Simulation summary

We ran DFT (LDA) on the (100) GaSb surface (#119) (slab thickness = 16.3 Å) (remark: doubtful: it includes the strain energy of another functional's geometry) and found that its E_surf is 0.56 J/m^2.
We ran SevenNet-0 (machine-learned potential) on the (010) Na3Ag2F5 surface (#71) (slab thickness = 7.3 Å) and found that its E_surf is 0.25 J/m^2.